DFT results

Compound & Symmetry & Case & Theory & Remark & Average nearest-neighbor distance [Å] & Height difference between the highest and lowest nuclei in the film [Å] & Smallest interatomic separation [Å] \\
\hline
Li2Ba2SbBi(11-20) slab & P-6m2 & film thickness 4.9 Å & HSE06 & - & 2.919 & 2.698 & 2.646 \\
BaIrGe(100) slab & P4/nmm & film thickness 8.4 Å & r2SCAN & - & 2.663 & 7.392 & 2.418 \\
Fe7Ni3(100) slab & C2/m & film thickness 6.3 Å & PBEsol & - & 2.429 & 5.037 & 2.413 \\
Li3SbNi2O6(010) slab & C2/m & film thickness 13.4 Å & HSE06 & - & 2.002 & 11.68 & 1.938 \\
SrFe2ZrO6 & Pmn21 & (110) surface, 8.8 Å film & PBEsol & not the ground state & 1.935 & 8.493 & 1.806 \\
Ca4BiTe2Br & I4/mmm & (100) surface, 9.4 Å film & HSE06 & - & 3.103 & 6.564 & 3.014 \\
La4SbSe2S & Imma & (110) surface, 6.1 Å film & r2SCAN & - & 3.001 & 3.685 & 2.862 \\
DyIr2Si2(100) slab & I4/mmm & film thickness 8.1 Å & PBEsol & - & 2.493 & 6.366 & 2.336 \\